- SnSSe over HfSe2 (Se, Sn and S planes from the bottom up) at the AbC AbC/AbC BcA midpoint stacking, sites lettered from the bottom, anions in capitals, strained to a common lattice: DFT-LDA (remark: not checked against measurements) energy relative to AbC AbC stacking 26.71 meV per unit cell, interlayer spacing between the facing atomic planes 3.028 Å, electrostatic potential step (vacuum above minus below) -315.3 mV
- reaction Ti(CH3)Cl3* + Al* → Ti(CH3)Cl2* + AlCl* on Al-terminated γ-TiAl(110) precovered with 17.5 Al per nm², 1.37 nm² cell: RPBE//rev-vdW-DF2 (remark: only an estimate, as no saddle converged; the top lies below the separated reactants or products) activation barrier from the separately adsorbed reactants -0.07 eV
- SiH2F(ads) → SiHF(ads) + H(ads) on NiSi(010) (Ni/Si termination, b < a < c): RPBE//rev-vdW-DF2 (remark: not checked against measurements; a bond is so stretched that an adsorbate may be little more than its pieces) reaction energy (each species adsorbed separately) -0.55 eV
- amorphous In-Ga-Zn-O (In:Ga:Zn = 1:3:2), O atom (bonded to 2 In and 1 Ga at 1.85 to 2.16 Å), defect-free, quenched sample 8: LAK on r2SCAN geometries (remark: such values missed their lab check; a learned potential made the glass) quadrupole coupling C_Q of ¹⁷O 4.53 MHz
- O-modified Al(111) (21.8 O nm⁻² added to the bare surface), recoil ejection of AlO from the surface, kick along the outward normal to the group AlO as a whole with ligands that it shared with its neighbours, which has 4 Al-Al, 3 Al-O and 2 O-Al bonds to the surface and whose Al lies 0.66 Å below the highest atom, 0.83 nm² cell at 0 K: PBEsol on r2SCAN geometries (remark: the same calculation in r2SCAN missed its lab check on differences between elements' cohesive energies) frozen-atom removal energy (to take neutral AlO far away with every atom frozen) 12.68 eV
- vacancy on an O site near the interface of SiO2 with polar-face 4H-SiC (structure model 4), 5.1 Å into the amorphous SiO2 from interface 1, the Si face, (0001), of 4H-SiC against SiO2, total charge 0, reaction: Si-Si + a free H atom → Si• + H-Si, or a bridge of H: hybrid DFT (HSE06) (remark: one path at one site in one model; not checked against measurements) forward barrier 0.05 eV, reverse barrier 2.39 eV, reaction energy (final less initial state) -2.34 eV
- reaction Ru(Me-amd)2(CO)2* → Ru(Me-amd)2(CO)* + CO* on Ru(10-15) precovered with 1.8 Me-amd per nm², 1.69 nm² cell, Me-amd: N,N'-dimethylacetamidinate: rev-vdW-DF2 (remark: this method missed its lab check on clean surfaces' barriers) activation barrier from the adsorbed reactant 0.48 eV
- a single Cu adatom on Ta(110) with Sb in a quarter of its top layer: r2SCAN+rVV10 (remark: this method missed its lab check on metal adatoms; the added element's arrangement is assumed; one such structure, met by chance) adsorption energy from the free atom, once it has entered or rearranged the surface -4.259 eV
- Mg diffusion along the Σ9 (114)[1-10] symmetric tilt grain boundary in bcc Mo: DFT (PBEsol) (remark: the same calculation in r2SCAN missed its lab check) activation energy including any defect formation (along [22-1]) 3.67 eV
- CH3CH(CH3)NCHCHNC(CH2)CH3(ads) → CH3C(CH2)NCHCHNC(CH3)CH3(ads) + H(ads) on Al-terminated NiAl(100): harmonic transition-state theory on rev-vdW-DF2 (remark: this method missed its lab check on barriers) log10 of the forward rate constant in s⁻¹ (200 °C) 8.6, log10 of the forward rate constant in s⁻¹ (300 °C) 9.4, log10 of the forward rate constant in s⁻¹ (400 °C) 9.9, log10 of the backward rate constant in s⁻¹ (300 °C, per site at unit coverages) 6.1, log10 of the reaction probability per collision from the gas (300 °C) 0.0
- S replacing O near the interface of amorphous Al2O3 on a single MoS2 layer, 3.6 Å into the amorphous Al2O3 from interface 1, at a site bonded to 3 Al: HISS (remark: one site in one model; a metastable level in HSE06; includes a wider rearrangement of the stack; not converged with the cell's size; the same calculation in HSE06 missed its lab check) transition level above valence band of monolayer MoS2 (+2/+1) 1.28 eV
- AlN:As (P63mc, [As] = 1.3×10²¹ cm⁻³, 2.78% of N sites), periodic array of neutral dopants, at the undoped r2SCAN lattice, no spin-orbit coupling: LAK on r2SCAN geometries (remark: not checked against measurements) number of free carriers per dopant in the host's bands 0.00